| formula | space group | system | method | remark | result | experiment |
|---|---|---|---|---|---|---|
| YAB (YAl3(BO3)4) | #155 | Be atom occupying a B lattice site, reduced coordinates (0.56, 0, 0.5), position 9e | r²SCAN with HSE06 band edges | further charges may be stable | zero phonon line (electron capture at charge 0) 5.65 eV; relaxation energy (electron capture at charge 0) 1.39 eV; mean phonon energy (electron capture at charge 0) 89 meV; lower bound on the Huang Rhys factor (electron capture at charge 0) 15.6; classical barrier to nonradiative capture (electron capture at charge 0) 3.27 eV; emission peak if radiative (electron capture at charge 0) 4.26 eV | - |
| Cu2CdSnSe3S | #8 | N atom occupying a S lattice site | r²SCAN with HSE06 band edges | - | transition level above valence band (0/-1) 0.04 eV; transition level below conduction band (0/-1) 0.70 eV | - |
| Mg4SnSe6 | Cc | Se on Sn's site, in the growth that favours it most | r²SCAN+rVV10 with HSE06 band edges | - | formation energy with Fermi level at valence band top (charge +2) -0.91 eV; formation energy with Fermi level at valence band top (charge +1) 0.33 eV; formation energy with Fermi level at valence band top (charge 0) 1.36 eV; formation energy with Fermi level at valence band top (charge -1) 3.31 eV; formation energy with Fermi level at valence band top (charge -2) 5.26 eV | - |
| Li2CdSnS4 | Pmn21 | interstitial H | r²SCAN with HSE06 band edges | - | unpaired electrons (charge +1) 0.00; unpaired electrons (charge 0) 1; unpaired electrons (charge -1) 0.00 | - |
| quartz-type BAsO4 | P3121 | (10-10) surface, ending in O over half a plane of O, B (out of BAs), As (out of BAs), half a plane of O, O and O | r2SCAN | - | surface energy 0.91 J/m2 | - |
| V7O13 | P-1 | - | r²SCAN+U | - | formation energy -2.48 eV/atom | formation enthalpy = -4811.5 kJ/mol, or -2.4934 eV/atom (298 K) |
| B1 BaSe | - | Se vacancy | r²SCAN+rVV10 with HSE06 band edges | further charges may be stable | zero phonon line (hole capture at charge +1) 1.44 eV; relaxation energy (hole capture at charge +1) 0.55 eV; mean phonon energy (hole capture at charge +1) 14 meV; lower bound on the Huang Rhys factor (hole capture at charge +1) 39.5; classical barrier to nonradiative capture (hole capture at charge +1) 0.35 eV; emission peak if radiative (hole capture at charge +1) 0.89 eV | - |
| Na4Si23 | #223 | neutral Si vacancy, Wyckoff 16i, x = 0.18, y = 0.18, z = 0.18, silicon-rich growth | r2SCAN | - | unrelaxed formation energy 2.12 eV | - |
| L21 Au2HfIn(111) surface | - | terminated by half a layer of In, with Au beneath | r2SCAN | - | work function 4.66 eV | - |
| ScAuAl(11-22) surface | #190 | terminated by half a layer of Au, with Au and Sc beneath and, on the other side, terminated by half a layer of Au, with AuAl beneath | r2SCAN | - | mean surface energy 1.49 J/m²; mean tensile surface stress averaged over directions 1.3 N/m | - |
| TmOI | #129 | interstitial Tm | HSE06 | 4f levels left out | transition level above valence band (0/-1) 3.80 eV; transition level below conduction band (0/-1) 0.47 eV | - |
| ZrO2 | #29 | interstitial F | r²SCAN with HSE06 band edges | - | transition level above valence band (+2/+1) 0.90 eV; transition level above valence band (+1/-1) 1.62 eV; transition level below conduction band (+1/-1) 3.87 eV | - |
| novgorodovaite (Ca2(C2O4)Cl2·2H2O) | - | O vacancy, Wyckoff position 4h (0, 0.19, 0.5) | HSE06 | - | transition level above valence band (+2/0) 1.53 eV; transition level below conduction band (+2/0) 3.73 eV | - |
| MgSiP2 | #33 | Mg vacancy, growth conditions most conducive to defect formation | r²SCAN with HSE06 band edges | further charges may be stable | formation energy with Fermi level at valence band top (charge +2) 1.62 eV; formation energy with Fermi level at valence band top (charge +1) 2.39 eV; formation energy with Fermi level at valence band top (charge -1) 3.42 eV; formation energy with Fermi level at valence band top (charge -2) 4.58 eV | - |
| ScAl3C3 | #194 | Si atom occupying an Al lattice site, on the 2c lattice site with fractional coordinates 1/3, 2/3, 0.25 | DD-RSH-CAM | further charges may be stable | transition level above valence band (+1/0) 0.77 eV; transition level below conduction band (+1/0) 0.00 eV | - |
| Mg3Ta2O8 | #64 | neutral O vacancy, 16g site at (0.24, 0.12, 0.49), under O-rich conditions | r2SCAN | - | formation energy 6.28 eV | - |
| BaLaAgSe2S(011) surface | #63 | Ag-terminated, with Se beneath | r²SCAN+rVV10 | - | filled surface states above valence top 0.37 eV; tensile surface stress averaged over directions 0.7 N/m | - |
| CdInSbTe | #160 | Mn atom occupying an In lattice site | r²SCAN+rVV10 with HSE06 band edges | - | transition level above valence band (0/-1) 0.15 eV; transition level below conduction band (0/-1) 0.67 eV | - |
| InPaBr6 | #12 | - | r²SCAN+rVV10 | - | layer spacing in the crystal 5.60 Å; shortest contact between layers 3.78 Å | - |
| MgTa2O6 | #60 | F atom occupying an O lattice site, crystallographic site 8d, x/a = 0.08, y/b = 0.12, z/c = 0.59 | r²SCAN with HSE06 band edges | - | unpaired electrons (charge +1) 0.00; unpaired electrons (charge 0) 1; unpaired electrons (charge -1) 0.00 | - |
| β-Ga2O3 | #12 | pair made of interstitial O and a S atom occupying an O lattice site | PBE0 | S_O–O_i(+2) has rearranged away from the named sites | binding energy (positive if they attract) (S_O(+2) + O_i(0) → S_O–O_i(+2)) 2.78 eV | - |
| MgB9N | R-3m | (10-11) surface, ending in 3 B over B | r2SCAN | - | calculated gap at face 0.00 eV | - |
| Ca4Fe9O17 | C2 | (100) surface, ending in half a plane of O over FeO | r2SCAN | - | work function 4.87 eV | - |
| Mn3B | Cmcm | (010) surface, ending in Mn over 2 Mn | r2SCAN | - | tensile surface stress averaged over directions 0.2 N/m | - |